DFT results

Crystal  System  Functional  Remark  Log10 of the net rate per site in s⁻¹, ignoring competing reactions (150 °C)  Log10 of the net rate per site in s⁻¹, ignoring competing reactions (250 °C)  Log10 of the net rate per site in s⁻¹, ignoring competing reactions (350 °C)  Log10 of the net rate per site in s⁻¹, ignoring competing reactions (450 °C)
SiOCH model surface of methylated a-SiO$_2$ (2.8 Si-CH$_3$/nm², 1.4 OH/nm²)  reaction O-H* + MoO2Br2 → O-MoO2Br* + HBr, 10 Pa gas pressure, 1.45 nm² cell  transition-state theory on r2SCAN+rVV10  this method missed its lab check on sticking probabilities; one patch of a glass that a learned potential made; the slab may have a lower form  -2.6  -2.4  -2.2  -2.0